Relaxed structures from a DFT study of these cases:
- an O vacancy with added N near the interface of Al2O3 on cation-terminated In0.5Ga0.5As(001)
- an O vacancy near the interface of Al2O3 on cation-terminated In0.5Ga0.5As(001)

They can include metastable forms and reference structures, such as a clean host or a free molecule. Learned potentials proposed many of the starting structures, and made any amorphous part.

A periodic cell (Al58As48Ga28H2In28NO97, charge -1), relaxed in r2SCAN:
262
Lattice="11.849 0 0 0 11.7451 0 0.4268 0.5867 31.418" pbc="T T T"
In 6.54 5.629 0.031
In 0.464 0.13 0.063
Ga 9.109 3.143 0.109
O 7.883 10.606 0.133
Ga 2.668 3.314 0.247
In 11.448 6.607 0.28
In 6.143 0.075 0.462
Ga 8.982 9.285 0.849
Ga 2.918 9.186 0.87
As 4.399 4.739 1.525
As 7.666 1.816 1.668
As 10.276 4.714 1.67
As 1.695 1.669 1.833
As 1.566 7.472 1.834
As 7.551 7.47 1.753
As 10.562 10.781 1.889
As 4.443 10.634 2.018
In 0.066 3.216 3.135
In 5.94 3.269 3.091
Ga 9.038 0.363 3.233
Ga 3.124 6.081 3.197
Ga 8.902 6.074 3.252
In 6.017 8.96 3.295
In 0.096 9.114 3.322
Ga 3.023 0.347 3.404
As 1.714 4.629 4.639
As 7.66 10.534 4.631
As 4.484 1.79 4.726
As 10.331 1.829 4.723
As 7.544 4.623 4.701
As 4.357 7.582 4.74
As 10.321 7.563 4.681
As 1.706 10.538 4.799
In 6.059 0.233 6.145
In 0.119 6.115 6.128
Ga 8.981 9.063 6.139
In 11.909 0.296 6.178
Ga 3.062 3.207 6.167
Ga 8.943 3.215 6.195
In 5.997 6.123 6.185
Ga 3.046 9.067 6.239
As 1.697 1.741 7.63
As 10.35 4.668 7.619
As 7.609 7.615 7.618
As 4.447 10.537 7.642
As 10.332 10.523 7.621
As 7.617 1.71 7.653
As 4.41 4.651 7.652
As 1.676 7.579 7.654
Ga 8.981 0.232 9.111
Ga 3.062 0.26 9.091
In 6.014 3.182 9.125
In 11.932 3.188 9.113
Ga 3.053 6.114 9.109
Ga 8.992 6.145 9.073
In 11.911 9.05 9.113
In 6.016 9.057 9.129
As 7.637 4.684 10.541
As 1.683 10.529 10.534
As 4.421 1.705 10.578
As 10.356 1.688 10.573
As 1.673 4.676 10.568
As 4.437 7.545 10.575
As 10.336 7.563 10.59
As 7.625 10.511 10.585
Ga 3.042 3.2 12.003
Ga 8.996 3.207 12
Ga 3.031 9.026 11.97
In 6.053 0.26 12.059
In 6.076 6.126 12.09
In 11.944 6.115 12.097
Ga 8.956 9.01 12.061
In 11.947 11.956 12.069
As 4.426 10.445 13.392
As 1.679 1.759 13.47
As 7.641 1.794 13.476
As 4.436 4.628 13.472
As 10.368 4.596 13.54
As 1.678 7.636 13.521
As 10.32 10.464 13.498
As 7.648 7.569 13.619
Ga 3.084 11.957 14.763
Ga 8.999 0.283 14.894
Ga 3.112 6.153 14.898
In 5.967 3.147 15.011
In 5.983 9.094 15.022
In 11.924 3.126 15.081
Ga 9.028 6.017 15.073
In 11.824 8.971 15.059
As 1.628 10.652 16.232
As 4.521 1.404 16.345
As 1.86 4.602 16.347
As 7.516 10.761 16.322
As 10.401 1.519 16.521
As 7.639 4.487 16.51
As 4.481 7.49 16.462
As 10.401 7.413 16.641
Ga 2.864 8.993 17.503
Ga 3.109 2.86 17.623
Ga 8.738 9.069 17.58
In 6.552 6.425 17.84
Ga 8.891 2.803 17.977
In 0.53 6.058 18.026
In 0.496 0.433 18.068
O 1.482 7.901 18.179
In 6.11 0.345 18.326
N 7.402 8.133 18.411
O 1.603 2.175 18.566
O 7.855 1.52 18.937
O 4.347 3.341 18.941
H 9.672 3.701 18.976
O 2.735 9.966 19.124
O 8.706 10.272 19.175
O 3.423 6.051 19.523
O 4.274 0.721 19.597
O 0.706 4.738 19.71
Al 1.187 8.718 19.696
O 5.692 10.306 19.7
Al 4.614 4.849 19.781
O 6.125 5.775 19.842
Al 7.186 9.311 19.756
O 11.405 9.392 19.834
Al 1.15 3.051 20.033
O 11.661 11.821 19.984
Al 10.158 10.73 20.134
Al 3.972 10.792 20.124
Al 4.371 2.267 20.565
O 11.96 7.187 20.573
Al 8.038 1.527 20.754
O 11.492 2.584 20.813
O 6.288 2.234 20.897
Al 3.172 6.841 21.008
O 2.357 8.351 20.995
O 9.608 0.588 21.145
O 2.59 2.997 21.063
Al 0.51 5.638 21.205
O 7.184 8.286 21.267
O 4.761 4.042 21.384
Al 6.247 6.745 21.356
Al 10.98 8.476 21.402
O 8.583 3.168 21.49
O 9.586 9.704 21.517
Al 11.446 0.921 21.636
O 3.205 10.678 21.821
Al 10.319 3.369 21.922
Al 6.72 3.74 21.893
O 7.372 11.97 21.925
O 2.165 5.696 21.982
O 4.606 6.956 22.017
O 4.316 1.27 22.179
O 10.988 5.012 22.17
O 1.269 0.984 22.397
Al 3.099 4.118 22.426
O 6.965 5.479 22.381
O 9.891 7.48 22.479
Al 8.47 8.639 22.536
O 0.37 9.168 22.529
Al 2.196 9.301 22.483
Al 6.006 1.139 22.59
Al 9.011 11.514 22.801
Al 2.895 12.166 22.819
O 10.891 11.538 23.091
O 11.034 2.41 23.247
O 6.543 2.747 23.351
Al 10.315 6.093 23.462
O 1.636 3.798 23.612
O 4.181 4.789 23.705
O 2.912 8.145 23.66
O 8.543 10.027 23.735
Al 1.063 2.12 23.791
Al 3.842 6.6 23.802
Al 11.851 10.313 23.849
O 8.851 1.212 23.946
O 7.627 7.729 23.882
Al 7.326 6.022 24.05
O 1.829 10.383 24.112
O 9.006 5.222 24.241
O 6.178 0.51 24.375
O 2.822 1.338 24.364
O 11.782 6.412 24.431
Al 7.348 1.823 24.591
Al 1.212 5.153 24.728
O 5.296 6.831 24.769
Al 10.338 1.698 24.87
Al 2.429 9.021 25.12
Al 8.192 8.976 25.136
O 12.116 1.487 25.229
Al 5.075 4.703 25.242
O 11.051 9.594 25.246
O 6.843 4.823 25.256
O 2.657 5.978 25.27
O 6.366 9.578 25.427
O 9.503 7.608 25.583
Al 8.573 4.167 25.707
Al 11.428 7.808 25.713
O 10.259 3.375 25.785
Al 6.093 11.268 25.844
Al 3.722 1.503 25.88
Al 5.417 8.185 25.916
O 4.661 3.066 25.969
O 7.846 2.549 26.072
O 1.269 8.344 26.234
O 3.752 8.79 26.247
O 9.774 0.521 26.266
O 1.055 4.338 26.31
O 4.593 11.841 26.548
O 8.613 9.728 26.732
Al 10.307 10.534 26.706
Al 0.765 1.077 26.834
O 4.564 5.388 26.922
Al 2.648 5.134 27.018
O 2.42 1.52 27.125
Al 11.442 3.687 27.086
O 11.172 6.585 27.054
Al 9.409 6.67 27.067
O 6.597 7.498 27.105
O 12.122 11.204 27.07
O 6.965 12.075 27.208
O 8.759 5.057 27.263
Al 8.483 1.292 27.352
Al 2.625 8.119 27.613
Al 4.885 3.689 27.735
O 11.577 2.092 27.872
O 1.949 6.473 27.997
Al 5.626 6.351 28.142
Al 7.656 8.849 28.059
O 3.128 3.835 28.211
O 10.849 9.469 28.22
O 4.19 7.582 28.429
Al 5.436 12.135 28.355
O 4.937 2.12 28.476
O 8.847 2.673 28.542
O 6.303 4.629 28.482
Al 12.138 6.221 28.45
O 8.892 7.472 28.486
O 6.093 9.727 28.485
Al 12.232 10.442 28.625
Al 8.047 4.228 28.722
O 11.769 4.513 28.691
O 1.979 9.55 28.704
Al 3.104 1.98 28.758
O 9.249 12.055 28.811
Al 10.556 1.441 29.217
O 3.735 11.925 29.153
Al 10.022 8.489 29.47
Al 5.215 8.579 29.456
O 8.469 9.511 29.543
O 11.462 7.197 29.686
O 11.755 11.796 29.724
O 6.204 7.123 29.767
Al 3.045 10.498 29.774
Al 8.086 11.17 29.786
O 6.538 12.056 29.835
O 1.742 2.15 29.922
Al 0.652 3.55 30.02
O 8.346 4.751 30.442
O 10.906 2.691 30.574
O 4.193 9.4 30.601
H 4.139 3.264 30.694
O 1.499 4.663 31.076
O 10.479 8.816 31.195
O 2.152 10.801 31.258

A periodic cell (Al58As48Ga28H2In28NO97, charge -1), relaxed in r2SCAN:
262
Lattice="11.849 0 0 0 11.7451 0 0.4268 0.5867 31.418" pbc="T T T"
In 6.54 5.632 0.021
In 0.475 0.119 0.062
Ga 9.109 3.138 0.1
O 7.885 10.598 0.131
Ga 2.676 3.312 0.244
In 11.444 6.609 0.275
In 6.145 0.071 0.457
Ga 8.986 9.281 0.85
Ga 2.925 9.178 0.863
As 4.402 4.743 1.517
As 7.667 1.815 1.66
As 10.276 4.713 1.662
As 7.552 7.47 1.749
As 1.699 1.67 1.83
As 1.567 7.471 1.829
As 10.565 10.781 1.885
As 4.444 10.634 2.012
In 0.071 3.224 3.128
In 5.946 3.274 3.083
Ga 9.043 0.369 3.228
Ga 3.128 6.087 3.192
Ga 8.906 6.078 3.247
In 6.023 8.967 3.292
In 0.103 9.119 3.32
Ga 3.028 0.352 3.401
As 1.717 4.639 4.635
As 7.663 10.544 4.627
As 4.489 1.8 4.72
As 10.334 1.839 4.716
As 7.547 4.631 4.695
As 4.36 7.591 4.734
As 10.325 7.571 4.676
As 1.711 10.547 4.795
In 6.064 0.246 6.143
In 0.125 6.128 6.127
Ga 8.988 9.076 6.135
In 11.915 0.31 6.172
Ga 3.068 3.22 6.162
Ga 8.949 3.228 6.191
In 6.003 6.135 6.179
Ga 3.054 9.08 6.236
As 7.622 1.726 7.649
As 1.702 1.755 7.625
As 4.414 4.667 7.647
As 10.353 4.683 7.617
As 7.613 7.63 7.611
As 10.337 10.54 7.615
As 4.452 10.552 7.64
As 1.682 7.597 7.65
Ga 3.065 0.277 9.088
Ga 8.989 0.251 9.108
In 6.02 3.201 9.121
In 11.939 3.206 9.108
Ga 3.059 6.133 9.105
Ga 8.993 6.163 9.07
In 6.024 9.073 9.126
In 11.92 9.074 9.109
As 7.634 4.708 10.543
As 1.683 10.556 10.539
As 4.423 1.727 10.572
As 10.361 1.712 10.57
As 1.678 4.697 10.562
As 4.441 7.566 10.572
As 10.345 7.584 10.578
As 7.632 10.53 10.579
In 6.056 0.28 12.046
Ga 3.046 3.223 11.999
Ga 9.003 3.234 11.996
Ga 3.032 9.045 11.967
In 11.952 0.247 12.078
In 6.068 6.144 12.099
In 11.947 6.138 12.09
Ga 8.968 9.03 12.051
As 4.424 10.476 13.382
As 1.675 1.809 13.481
As 7.64 1.82 13.461
As 4.42 4.649 13.484
As 10.374 4.625 13.537
As 1.684 7.65 13.518
As 10.328 10.484 13.494
As 7.664 7.586 13.606
Ga 3.092 12.003 14.751
Ga 8.993 0.304 14.872
Ga 3.071 6.146 14.927
In 5.967 3.168 15.002
In 5.995 9.115 14.986
In 11.949 3.209 15.11
Ga 9.044 6.044 15.08
In 11.837 8.989 15.052
As 1.638 10.684 16.212
As 4.51 1.449 16.342
As 7.512 10.781 16.299
As 4.516 7.488 16.419
As 10.387 1.568 16.484
As 7.648 4.498 16.501
As 1.788 4.712 16.468
As 10.415 7.448 16.645
Ga 2.927 9.015 17.409
Ga 8.739 9.078 17.535
Ga 3.08 2.91 17.611
In 6.563 6.426 17.837
In 0.443 0.475 18.009
Ga 8.887 2.819 17.979
O 1.529 7.997 18.153
In 6.122 0.359 18.296
In 0.469 6.195 18.257
N 7.412 8.14 18.383
O 1.617 2.14 18.564
O 7.861 1.52 18.929
O 4.335 3.34 18.936
H 9.671 3.705 18.986
O 2.832 10.012 19.084
O 8.751 10.26 19.131
O 3.392 6.035 19.508
O 4.316 0.724 19.585
Al 1.363 8.983 19.584
O 0.734 4.651 19.74
Al 7.229 9.299 19.745
O 5.748 10.317 19.709
Al 4.597 4.846 19.774
O 6.105 5.777 19.827
O 11.52 9.367 19.839
O 11.672 11.793 19.946
Al 1.162 2.981 20.047
Al 10.196 10.671 20.114
Al 4.048 10.809 20.136
O 11.804 6.991 20.471
Al 4.38 2.259 20.558
Al 8.041 1.5 20.744
O 11.49 2.528 20.821
O 6.291 2.219 20.898
Al 3.124 6.825 20.987
O 2.283 8.328 20.952
O 9.609 0.532 21.132
O 2.602 2.944 21.077
Al 0.482 5.54 21.227
O 7.189 8.256 21.248
Al 6.23 6.733 21.346
Al 11.021 8.37 21.333
O 4.756 4.028 21.373
O 9.617 9.581 21.427
O 8.588 3.127 21.496
Al 11.45 0.864 21.619
O 3.204 10.636 21.797
Al 10.318 3.307 21.937
Al 6.721 3.72 21.893
O 7.378 11.958 21.929
O 2.144 5.674 21.984
O 4.575 6.94 21.985
O 4.324 1.219 22.166
O 10.988 4.932 22.223
O 1.27 0.939 22.387
Al 3.095 4.091 22.42
O 6.948 5.463 22.372
O 9.912 7.419 22.476
Al 8.507 8.584 22.499
O 0.359 9.069 22.527
Al 2.177 9.262 22.465
Al 6.009 1.121 22.59
Al 9.009 11.513 22.802
Al 2.896 12.125 22.809
O 10.892 11.473 23.047
O 11.036 2.353 23.257
O 6.542 2.728 23.352
Al 10.31 6.048 23.476
O 1.637 3.76 23.608
O 2.906 8.112 23.635
O 4.18 4.765 23.693
O 8.575 9.991 23.683
Al 1.061 2.078 23.784
Al 3.841 6.575 23.782
Al 11.83 10.242 23.817
O 7.638 7.707 23.86
O 8.859 1.188 23.956
Al 7.306 6.006 24.046
O 1.813 10.342 24.077
O 8.986 5.195 24.245
O 6.185 0.489 24.374
O 2.823 1.295 24.356
O 11.78 6.373 24.439
Al 7.35 1.803 24.591
Al 1.213 5.119 24.722
O 5.303 6.819 24.736
Al 10.34 1.688 24.891
Al 2.425 8.989 25.096
Al 8.205 8.957 25.102
O 12.119 1.465 25.234
Al 5.065 4.67 25.234
O 11.048 9.567 25.241
O 6.828 4.803 25.255
O 2.658 5.951 25.257
O 6.376 9.562 25.4
O 9.505 7.582 25.57
Al 8.562 4.152 25.709
Al 11.427 7.777 25.704
O 10.257 3.362 25.79
Al 6.1 11.246 25.843
Al 3.72 1.473 25.874
Al 5.421 8.17 25.888
O 4.652 3.04 25.962
O 7.846 2.532 26.07
O 1.27 8.32 26.219
O 3.752 8.766 26.22
O 9.776 0.506 26.274
O 1.059 4.313 26.308
O 4.597 11.816 26.543
O 8.614 9.712 26.704
Al 10.31 10.513 26.697
Al 0.768 1.056 26.837
O 4.56 5.369 26.907
Al 2.645 5.115 27.013
O 2.422 1.498 27.121
Al 11.445 3.671 27.088
O 11.168 6.567 27.054
Al 9.404 6.655 27.06
O 6.59 7.484 27.087
O 12.123 11.183 27.066
O 6.97 12.057 27.206
O 8.748 5.046 27.26
Al 8.482 1.281 27.359
Al 2.624 8.101 27.597
Al 4.883 3.671 27.73
O 11.578 2.075 27.873
O 1.946 6.457 27.988
Al 7.65 8.842 28.036
Al 5.62 6.338 28.127
O 3.129 3.818 28.207
O 10.843 9.456 28.214
Al 12.135 6.208 28.45
O 4.186 7.568 28.415
Al 5.437 12.112 28.35
O 4.939 2.1 28.469
O 8.83 2.666 28.54
O 6.293 4.618 28.478
O 8.884 7.465 28.472
O 6.08 9.717 28.456
Al 12.232 10.421 28.621
Al 8.037 4.22 28.72
O 11.771 4.498 28.689
O 1.98 9.53 28.693
Al 3.106 1.962 28.754
O 9.252 12.05 28.819
O 3.734 11.908 29.148
Al 10.571 1.418 29.223
Al 5.212 8.569 29.437
Al 10.011 8.478 29.462
O 8.457 9.503 29.525
O 11.455 7.186 29.681
O 11.764 11.777 29.722
O 6.202 7.115 29.751
Al 3.044 10.48 29.765
Al 8.087 11.161 29.786
O 6.535 12.037 29.832
O 1.743 2.135 29.917
Al 0.657 3.538 30.019
O 8.344 4.749 30.436
O 10.909 2.679 30.57
O 4.196 9.386 30.591
H 4.143 3.254 30.691
O 1.505 4.652 31.07
O 10.471 8.812 31.184
O 2.153 10.785 31.25

A periodic cell (Al58As48Ga28H2In28NO97, net moment 1 μB), relaxed in r2SCAN:
262
Lattice="11.849 0 0 0 11.7451 0 0.4268 0.5867 31.418" pbc="T T T"
In 6.536 5.615 0.042
In 0.476 0.092 0.107
Ga 9.081 3.104 0.09
O 7.895 10.61 0.129
Ga 2.673 3.292 0.247
In 11.437 6.596 0.309
In 6.137 0.061 0.449
Ga 2.921 9.17 0.891
Ga 8.977 9.274 0.854
As 4.388 4.728 1.519
As 7.651 1.802 1.668
As 10.255 4.684 1.656
As 1.697 1.666 1.842
As 7.544 7.464 1.755
As 1.559 7.464 1.851
As 10.553 10.766 1.906
As 4.444 10.63 2.021
In 0.056 3.213 3.136
In 5.932 3.264 3.095
Ga 9.03 0.361 3.243
Ga 3.118 6.073 3.205
Ga 8.896 6.062 3.25
In 6.015 8.958 3.305
In 0.09 9.105 3.347
Ga 3.024 0.343 3.413
As 1.703 4.625 4.644
As 7.651 10.534 4.642
As 4.477 1.792 4.735
As 10.325 1.831 4.727
As 7.535 4.624 4.703
As 4.35 7.582 4.743
As 10.308 7.552 4.689
As 1.702 10.542 4.807
In 0.114 6.114 6.138
Ga 8.97 9.059 6.148
In 6.051 0.238 6.157
In 11.905 0.304 6.186
Ga 3.053 3.211 6.177
Ga 8.94 3.223 6.198
In 5.995 6.131 6.191
Ga 3.041 9.072 6.246
As 1.687 1.751 7.647
As 10.342 4.676 7.634
As 7.595 7.624 7.639
As 10.324 10.525 7.618
As 7.614 1.723 7.654
As 4.403 4.664 7.655
As 1.668 7.588 7.658
As 4.433 10.547 7.654
Ga 8.972 0.235 9.102
Ga 3.051 0.272 9.109
In 6.018 3.205 9.121
In 11.923 3.2 9.131
Ga 3.05 6.13 9.112
Ga 8.989 6.159 9.09
In 5.994 9.07 9.148
In 11.903 9.063 9.114
As 4.431 1.729 10.575
As 10.347 1.676 10.573
As 1.668 4.703 10.573
As 7.628 4.704 10.561
As 4.408 7.565 10.601
As 10.327 7.594 10.606
As 1.66 10.54 10.554
As 7.608 10.538 10.589
Ga 3.065 3.239 11.986
Ga 8.987 3.19 11.982
Ga 2.986 9.036 12.005
In 6.047 0.29 12.071
In 6.079 6.171 12.104
In 11.96 6.164 12.1
Ga 8.934 9.047 12.063
In 11.924 11.957 12.098
As 1.725 1.76 13.426
As 4.412 10.467 13.393
As 7.626 1.821 13.513
As 10.391 4.578 13.473
As 4.431 4.682 13.48
As 7.643 7.634 13.646
As 1.637 7.674 13.613
As 10.274 10.485 13.551
Ga 3.071 11.958 14.776
Ga 9.003 0.34 14.95
In 5.933 3.19 15.022
In 12.012 3.16 14.989
Ga 8.987 5.933 14.953
Ga 3.174 6.232 14.954
In 5.928 9.135 15.053
In 11.714 8.979 15.163
As 1.91 4.616 16.326
As 1.566 10.688 16.255
As 4.504 1.433 16.358
As 7.306 10.988 16.402
As 10.486 1.619 16.451
As 7.552 4.645 16.478
As 4.539 7.552 16.611
As 10.338 7.161 16.663
Ga 2.793 9.018 17.512
Ga 3.106 2.898 17.609
Ga 9.075 3.149 17.716
Ga 8.344 9.431 17.814
In 7.002 6.855 17.885
N 9.105 7.754 17.904
In 0.529 5.992 17.997
In 0.485 0.516 18.092
O 1.458 7.865 18.216
In 6.051 0.647 18.51
O 1.622 2.236 18.631
O 8.082 1.882 18.681
H 9.945 4.037 18.679
O 4.403 3.346 18.879
O 2.568 10.011 19.144
O 8.428 10.423 19.437
O 4.041 0.798 19.578
Al 4.909 4.865 19.646
O 3.56 5.925 19.586
Al 1.132 8.724 19.709
O 0.764 4.804 19.778
O 6.282 6.038 19.765
O 5.529 10.395 19.846
O 11.335 9.447 19.863
O 11.524 11.906 19.993
Al 1.215 3.128 20.079
Al 3.805 10.862 20.11
Al 10.103 10.767 20.179
Al 8.269 1.762 20.411
Al 4.379 2.302 20.539
O 6.522 1.444 20.631
O 11.917 7.25 20.584
Al 7.059 10.087 20.645
O 11.524 2.646 20.823
O 5.394 3.821 21.035
Al 3.205 6.823 20.968
O 2.361 8.331 20.988
O 2.729 3.143 21.116
O 9.446 0.63 21.174
Al 0.479 5.727 21.233
O 8.636 3.316 21.32
O 7.189 8.407 21.341
Al 6.278 6.854 21.352
Al 10.947 8.507 21.423
O 9.562 9.762 21.599
Al 11.424 0.973 21.663
O 3.119 10.716 21.829
Al 10.365 3.437 21.92
Al 6.934 3.848 21.912
O 2.131 5.765 22.032
O 4.624 6.97 22.005
O 7.241 11.178 22.045
O 4.412 1.264 22.119
O 10.991 5.064 22.218
O 1.285 1.074 22.338
Al 6.124 0.852 22.382
O 7.012 5.572 22.378
O 9.873 7.484 22.495
O 0.358 9.144 22.544
Al 2.18 9.292 22.49
Al 2.852 4.171 22.56
Al 2.931 0.513 22.746
Al 8.481 8.611 22.653
Al 9.044 11.344 22.812
O 6.722 2.535 23.047
O 10.932 11.509 23.029
O 10.966 2.37 23.216
O 4.195 4.743 23.539
Al 10.275 6.123 23.526
O 1.481 3.804 23.653
Al 3.834 6.594 23.724
O 2.92 8.139 23.666
Al 1.03 2.08 23.814
O 8.835 1.06 23.883
O 8.704 9.926 23.88
Al 11.847 10.284 23.876
O 7.598 7.712 23.952
Al 7.266 6.018 24.09
O 8.963 5.201 24.245
O 1.8 10.347 24.153
O 2.793 1.389 24.309
O 6.16 12.192 24.286
Al 7.336 1.736 24.468
O 11.754 6.428 24.475
O 5.275 6.752 24.744
Al 1.136 5.164 24.796
Al 10.273 1.639 24.87
Al 2.424 8.995 25.139
O 12.063 1.412 25.207
Al 4.984 4.72 25.205
O 6.768 4.717 25.17
O 2.684 5.863 25.214
Al 8.19 8.924 25.228
O 11.063 9.573 25.287
O 6.357 9.543 25.424
O 9.501 7.565 25.609
Al 8.53 4.112 25.691
Al 3.692 1.493 25.848
O 10.237 3.337 25.776
Al 11.418 7.805 25.776
Al 6.064 11.243 25.788
O 7.838 2.472 25.938
O 4.584 3.077 25.917
Al 5.411 8.141 25.903
O 1.016 4.312 26.341
O 1.278 8.291 26.255
O 3.752 8.72 26.253
O 9.741 12.222 26.255
O 4.559 11.818 26.468
Al 10.286 10.503 26.737
Al 0.734 1.035 26.824
O 8.602 9.682 26.795
O 4.529 5.374 26.915
Al 2.631 5.08 27.035
O 2.387 1.492 27.087
Al 11.395 3.646 27.11
O 11.158 6.544 27.087
Al 9.394 6.624 27.096
O 6.58 7.448 27.088
O 12.096 11.171 27.102
O 8.689 5.031 27.23
O 6.933 12.034 27.167
Al 8.442 1.264 27.331
Al 2.623 8.071 27.636
Al 4.859 3.664 27.709
O 11.538 2.038 27.864
O 1.934 6.423 27.996
Al 7.636 8.803 28.107
O 3.11 3.787 28.204
Al 5.593 6.329 28.155
O 10.85 9.408 28.224
Al 5.436 12.097 28.333
O 4.918 2.076 28.406
O 8.673 2.654 28.464
O 6.241 4.615 28.483
Al 12.127 6.172 28.484
O 8.874 7.427 28.514
O 4.173 7.54 28.464
O 6.073 9.682 28.486
Al 0.39 10.371 28.637
Al 3.085 1.933 28.734
Al 7.975 4.213 28.716
O 11.735 4.464 28.707
O 1.988 9.503 28.713
O 9.256 12.04 28.801
O 3.729 11.882 29.112
Al 10.631 1.311 29.246
Al 10.015 8.448 29.491
Al 5.204 8.549 29.478
O 8.467 9.486 29.563
O 11.458 7.162 29.708
O 6.219 7.109 29.759
Al 3.05 10.469 29.782
Al 8.093 11.153 29.789
O 11.776 11.709 29.754
O 6.536 12.026 29.813
O 1.713 2.09 29.891
Al 0.635 3.495 30.03
O 8.321 4.726 30.426
O 10.88 2.625 30.55
O 4.195 9.379 30.619
H 4.122 3.217 30.682
O 1.496 4.614 31.06
O 10.48 8.802 31.204
O 2.165 10.783 31.263
